DFT results

r2SCAN meta-GGA gives orthorhombic NiRe₂W (Cmcm) a net magnetization of 0.00 μB/atom.
HSE06 hybrid DFT gives trigonal PbAg₂S₂ (P3̄m1) a net magnetization of 0.00 μB/atom.
r2SCAN meta-GGA predicts that orthorhombic Ag₂KCs₂Cl₅ (Immm) has a net magnetization of 0.00 μB/atom.
r2SCAN meta-GGA gives orthorhombic NbCu₂KS₄ (Pma2) a net magnetization of 0.00 μB/atom.
r²SCAN+U gives monoclinic Fe₇Na₃O₁₂ (C2/m) (remark: the magnetic order is undecided) a net magnetization of 0.00 μB/atom.
r2SCAN meta-GGA gives monoclinic BiCaKI₆ (C2) a net magnetization of 0.00 μB/atom.
r²SCAN+U gives tetragonal WVBa₂O₆ (P4/mmm) a net magnetization of 0.00 μB/atom.
r²SCAN+U+rVV10 gives cubic FeTl₂LiCl₆ (Fm3̄m) a net magnetization of 0.00 μB/atom.
r²SCAN+rVV10 gives orthorhombic ordered BiI₁.₅Cl₁.₅ (F222) a net magnetization of 0.00 μB/atom.
DFT (PBE) gives TiN a net magnetization of 0.00 μB/atom.
DFT (PBE) predicts that hexagonal Ti₃Sc₂Si₃ (P6₃/mcm) has a net magnetization of 0.00 μB/atom.
HSE06 hybrid DFT predicts that trigonal Au₃RbS₂ (P3̄m1) has a net magnetization of 0.00 μB/atom.